{"formula": "Nb1 Rh8", "sg": "I4/mmm", "xc": "r²SCAN+SOC", "V/N [Å³/atom]": 14.1}
{"formula": "CoPdZrSi2", "sg": "F222", "xc": "MS-B86bl", "V/N [Å³/atom]": 14.5}
{"formula": "Ba1 In1 Sr1 Zn6", "sg": "P3m1", "xc": "SevenNet-l3i5 (machine-learned potential)", "V/N [Å³/atom]": 23.1}
{"formula": "I1 O1 Rb3", "sg": "P63/mmc", "xc": "DD-RSH-CAM", "computed widest gap in the density of states around EF [eV]": 3.808, "computed energy of the lowest unoccupied state relative to the highest occupied state [eV]": 3.808}
{"formula": "Li1 Na1 O2 Zn1", "sg": "P3m1", "case": "Cu incorporated on the Zn sublattice, on 1 of 9 sublattice sites", "xc": "AK13", "total spin magnetic moment of the cell [Bohr magnetons]": 1, "largest local spin magnetic moment μ_spin [Bohr magnetons]": 0.596}
{"formula": "LaAgOSe", "sg": "P4/nmm", "case": "(100) surface, 10.2 Å film", "xc": "r²SCAN+D4", "electron affinity χ [eV]": 2.59}
{"formula": "Cr1 Cs1 Se2", "sg": "R3m", "xc": "PET-OMat-S (machine-learned potential)", "VRH shear modulus G [GPa]": 24.27, "Young's modulus (Voigt–Reuss–Hill average) [GPa]": 60.89, "Poisson's ratio νH in the Hill approximation": 0.255, "polycrystalline longitudinal sound velocity [km/s]": 3.728, "vt (polycrystal) [km/s]": 2.139, "Debye characteristic temperature from elastic data [K]": 236.3}
{"formula": "Al2 Cu1 Ni1 Ru2", "sg": "P4mm", "case": "neutral Ni antisite on the Al site (8-fold site), relative to the pure elements, supercell of 24 atoms", "xc": "r2SCAN", "defect formation enthalpy ΔHf [eV]": 1.77}
{"formula": "HfAu2Al", "sg": "Fm-3m", "case": "Pt substituting for Au, 1 in 16", "xc": "vdW-DF2", "remark": "doubtful", "energy of substitution [eV]": -1.35}
{"formula": "Hf3 N4 Ti1", "sg": "Cmmm", "case": "Zr incorporated on the Hf sublattice (site 2 of 2), dopant: Zr, 8.33%", "xc": "LDA", "electronic DOS in a window of about ±0.4 eV centered on the Fermi energy [states/eV per atom]": 0.379}
{"formula": "RbZn2BO3Br2", "sg": "R32", "case": "neutral Zn-on-Br antisite, 36-atom cell", "xc": "HSE06", "average nearest-neighbor outward relaxation at the defect site [Å]": -0.014, "maximum change in position of a host atom [Å]": 0.486}
{"formula": "Ag2 Al1 F6 Na1", "sg": "R-3", "case": "Sr incorporated on the Na sublattice, on 1 of 4 sublattice sites", "xc": "HSE06", "computed widest gap in the density of states around EF [eV]": 3.990, "computed energy of the lowest unoccupied state relative to the highest occupied state [eV]": 0.000}
{"formula": "Cu1 Sn4", "sg": "Ccce", "xc": "PBEsol", "E_form [eV/atom]": -0.03}
{"formula": "SrMgPt2Si2", "sg": "P-3m1", "case": "neutral Mg interstitial, 54-atom cell", "xc": "OFR2", "electronic DOS in a window of about ±0.4 eV centered on the Fermi energy [states/eV per atom]": 0.366}
{"formula": "N1 O1 Sc2", "sg": "R-3m", "case": "Zr incorporated on the Sc sublattice, on 1 of 26 sublattice sites", "xc": "PET-OMAD-S (machine-learned potential)", "energy of substitution [eV]": 0.69}
{"formula": "In1 Mg3 Rh3", "sg": "R-3m", "case": "neutral Rh antisite on the Mg site, 28-atom supercell", "xc": "HSE06", "electronic DOS in a window of about ±0.4 eV centered on the Fermi energy [states/eV per atom]": 0.281}
{"formula": "Zr2Se", "sg": "P63/mmc", "case": "(11-20) surface, 6.9 Å film", "xc": "HISS", "electronic DOS in a window of about ±0.2 eV centered on the Fermi energy [states/eV per atom]": 0.463}
{"formula": "Ag2 Al2 Cu1", "sg": "R3m", "case": "(11-20) face, 8.6 Å thick", "xc": "r2SCAN", "electron work function [eV]": 4.13}
{"formula": "Sc2VAsO8", "sg": "I-4m2", "xc": "PBEsol", "V/N [Å³/atom]": 11.6}
{"formula": "Cl3 Sn1 Tl1", "sg": "R3c", "case": "S incorporated on the Cl sublattice, on 1 of 18 sublattice sites", "xc": "PET-OMat-S (machine-learned potential)", "energy of substitution [eV]": 1.96}
{"formula": "Nb1 Se8 Zr3", "sg": "R-3m", "case": "nanosheet, thickness 1 layer", "xc": "LDA", "electronic DOS in a window of about ±0.2 eV centered on the Fermi energy [states/eV per atom]": 0.388}
{"formula": "Mn1 Te6 Ti2", "case": "nanosheet", "xc": "LDA", "electronic DOS in a window of about ±0.4 eV centered on the Fermi energy [states/eV per atom]": 0.554, "spin polarisation near the Fermi level [%]": -19.23, "largest local spin magnetic moment μ_spin [Bohr magnetons]": 2.552}
{"formula": "Co4 S3 Sb4 Te1", "sg": "P1", "xc": "r2SCAN", "computed energy band gap [eV]": 0.00}
{"formula": "Ag3 Mg2 Sc2", "sg": "R-3m", "xc": "PET-OMat-S (machine-learned potential)", "E_form [eV/atom]": -0.19}
{"formula": "layered LiMoO2", "sg": "R-3m", "case": "(10-10) face, 8.0 Å thick", "xc": "HSE12s", "remark": "doubtful", "electron work function [eV]": 3.45}
{"formula": "As2 Fe3 P1 Ti3", "sg": "P-6", "xc": "r2SCAN", "V/N [Å³/atom]": 12.9}
{"formula": "Si4 Ti2 V3", "sg": "P21/c", "case": "(010) face, 12.8 Å thick", "xc": "r2SCAN", "electron work function [eV]": 3.81}
{"formula": "Ni5 O8", "sg": "C2/m", "xc": "HSE06", "remark": "not the ground state", "largest local spin magnetic moment μ_spin [Bohr magnetons]": 1.680}
{"formula": "Mg4 Sn3 Zn1", "sg": "P4/mmm", "case": "(110) face, 6.8 Å thick", "xc": "HSE06", "electronic DOS in a window of about ±0.2 eV centered on the Fermi energy [states/eV per atom]": 0.366}
{"formula": "Hf2 Se5 Te3 Ti2", "sg": "Pm", "case": "nanosheet, thickness 1 layer", "xc": "optPBE-vdW", "electronic DOS in a window of about ±0.2 eV centered on the Fermi energy [states/eV per atom]": 0.342}
{"formula": "Cd8 S3 Se5", "sg": "P3m1", "case": "Sb incorporated on the Se sublattice (site 2 of 5), on 1 of 15 sublattice sites", "xc": "HSE06", "remark": "doubtful: differences from other cells or methods may come from unequal k-meshes, smearings or other settings", "computed widest gap in the density of states around EF [eV]": 0.854}
{"formula": "La2Y2LuP5", "sg": "C2/m", "xc": "r2SCAN", "V/N [Å³/atom]": 24.6}